DFT results

orthorhombic zinc beryllium oxide (ZnBeO₂) (space group Pna2₁, orthorhombic) by HSE06 → theoretical band gap 4.77 eV
Ba5AuTa24O66 (space group C2) by HSE06 → theoretical band gap 2.10 eV
orthorhombic Al₅Cu₂Li₃Se₄S₆ (space group C222, orthorhombic) by HSE06 → theoretical band gap 3.37 eV
tetragonal Ta₅CuAu₃ intermetallic (space group I4mm, tetragonal) by r2SCAN → theoretical band gap 0.00 eV
monoclinic In₄Cd₂Li₃NaS₁₀ (space group P2₁, monoclinic) by HSE06 → theoretical band gap 3.04 eV
monazite-type LaAsO₄ (space group P2₁/c, monoclinic) by r2SCAN → theoretical band gap 5.14 eV
trigonal Cd₆Te₅S (space group P3m1, trigonal), start: r²SCAN by GW (G₀W₀@r²SCAN) → theoretical band gap 1.40 eV
monoclinic yttrium iridium oxide (Y₂IrO₆) (space group P2₁/c, monoclinic) by HSE06 → theoretical band gap 1.83 eV